Calculations on the third transition state in the aqueous cleavage of the Si-O bond of Si(OSiH3)2F-OSiH3 (a cluster model of SiO2) by HF with H3PO4 (3 further explicit waters, etchant at 1 mol/L, its parts already together, associative path; at this point: Si-O breaks) with B3LYP-D4/C-PCM yield a r(Si–O_leaving) of 2.095 Å and a magnitude of the imaginary wavenumber of 46 cm^-1.
With ωB97X-D3(BJ), we obtain for gaseous CoF(CO) (name: carbonylfluorocobalt) an internuclear separation R(Co–F) of 1.788 Å, an internuclear separation R(Co–C) of 1.796 Å and a carbon–cobalt–fluorine angle of 180 deg.
With DFT (r2SCAN), we obtain for an O atom (bonded to 1 In, 1 Ga and 2 Zn; 3.12 Å from the defect) at interstitial H (charge +1; as a hydroxyl; nearest metals Zn at 2.4 Å, In at 2.5 Å, In at 2.8 Å, In at 3.0 Å and In at 3.1 Å) in amorphous In-Ga-Zn oxide (In:Ga:Zn = 5:1:3) (remark: not checked against measurements; a learned potential made the glass; without the cell's charged background, about 0.2 eV higher per unit of positive charge; with the core hole its sign may differ) an initial-state contribution to the O 1s binding energy shift from the average over O atoms in the defect-free film of 0.48 eV and an O 1s BE shift (initial state only, same atom, defective minus pristine) of -0.02 eV.
With DFT (r2SCAN), we obtain for the recoil ejection of Br from the surface of initially clean asymmetric-dimer Si(100)-p(2×2) with HBr added to a coverage of 3.4 × 10¹⁴ cm⁻² (outermost Br coordinated to 1 Si of the surface, kicked straight out along the normal, lateral cell area 1.18 nm², 0 K) (remark: this method missed its lab check on differences between elements' cohesive energies) an unrelaxed removal energy of neutral Br (all atoms fixed) of 3.65 eV.